Calculated properties

## surface dissociation step HfNCl2* + * → HfNCl* + Cl* on Hf/N-terminated HfN(100)
rev-vdW-DF2 results
remark: this method missed its lab check; the program warned about an electronic state
transition-state energy relative to the adsorbed reactant: 1.02 eV

## reaction RhCl(NH2)(g) + e⁻ → Rh(NH2)(g) + Cl⁻(g)
PBE0-D3(BJ)//ωB97X-D3(BJ) results
remark: not checked against measurements; a ground state's spin is unsure
0 K thermochemical limit for the reaction: -0.08 eV

## Ta(NH2)F* dissociation into TaF* + NH2* on the nitrogen-terminated (10-11) surface of ε-TaN
optB88-vdW//rev-vdW-DF2 results
remark: the same calculation in rev-vdW-DF2 missed its lab check
transition-state energy relative to the adsorbed reactant: 0.66 eV

## bare Cu(111), Cl atom (bonded to 3 Cu of the surface; one of 3 alike) of reacted SnCl4 (split into Cl2Sn (on Cu) and 2 × Cl (on Cu)), coverage 1.14 per nm²
r²SCAN ΔSCF on r²SCAN+rVV10 geometries results
remark: its lab check passed, but had no case like this; other products may be lower
Cl 2p3/2 core-level binding energy relative to E_F (calibrated against one experimental peak): 198.30 eV

## formation of the C2H5⁺/CH3⁻ ion pair in electron collisions with free C3H8 molecules, parent molecule: propane
ωB97M-V//ωB97X-D3(BJ) results
remark: not checked against measurements
0 K thermochemical limit for the reaction: 11.71 eV

## 4H-SiC in P6_3mc, no. 186, Pt_C center, 4H structure, k site of the C sublattice, charge state 0, n_def = 1e20 cm⁻³, isotropic average
PBEsol (partly with r²SCAN force constants) + T-matrix and Boltzmann transport results
remark: the same calculation in r2SCAN missed its lab check; from a small supercell, whose images affect the defect strongly
κ_lat(200 K): 136 W/(m·K)
κ_lat(400 K): 88.0 W/(m·K)
κ_lat(600 K): 67.7 W/(m·K)

## gas-phase oxidative addition Ru(cymene) + H2O → RuH(cymene)(OH), cymene: p-cymene
r²SCAN-D4//ωB97X-D3(BJ) (ωB97X-V for some structures) results
remark: the same calculation in ωB97M-V missed its lab check on activation energies
298 K activation enthalpy for the singlet channel measured from the separated-reactant asymptote: -12.0 kJ mol⁻¹

## breaking of the Ge-H bond by aqueous HF2⁻ in germanium modeled as the cluster Ge(GeH3)F2-H, plus 3 explicit H2O, etchant conc. 1 M, proceeding associatively
ωB97M-V/SMD//B3LYP-D4 results
remark: this method missed its lab check; no saddle was found, so a constrained structure stands in for it
Gibbs free energy change at 25 °C from the separated reactants to transition state 1 (Ge-F bond-forming step): 30.1 kJ mol⁻¹